compound; symmetry; system; method; result
Hg10TcSiSe4S8; P1; -; r2SCAN+rVV10; V/N 26 Å3/atom
TeTi; No. 194; -; r2SCAN; "theoretical density 6.29 g/cm³; energy relative to the most stable decomposition products 57 meV per atom; cohesion energy 4.24 eV atom⁻¹; density of states at the Fermi level 0.48 per eV per atom"
La₂MgNiO₆; No. 148; -; r2SCAN; "shear modulus μ 76 GPa; modulus of elasticity 198 GPa"
GeNa₂O₄Zn; No. 7; element: Na, temperature: 600, vacancies: 2; PET-MAD, by classical dynamics; "log σ_ion (or upper bound) for Na from uMLIP MD at T = 600 K and 2% Na-site vacancy concentration -1.73 S/cm; Arrhenius activation energy of sodium diffusivity with 2% of sodium sites unoccupied from MD simulations using a foundation potential 0.24 eV"
BeO₄V₂ (11-2); No. 14; -; r2SCAN+U; specific surface energy 1.6 J/m²
Co₃NPt; No. 221; -; r2SCAN; total magnetic moment per atom 1.1 μ_B/atom
Hf2PbB3; P-6m2; -; r2SCAN; "⟨γ⟩_Wulff 0.41 J/m²; fractional area of the dominant set of symmetry-equivalent faces on the Wulff polyhedron 87 %; Wulff shape flatness 12.53; elongation of the equilibrium morphology 1; equilibrium crystal shape (ECS) sphericity Ψ 0.39"
AsB₄P₃; No. 121; -; r2SCAN; V/N 12 Å3/atom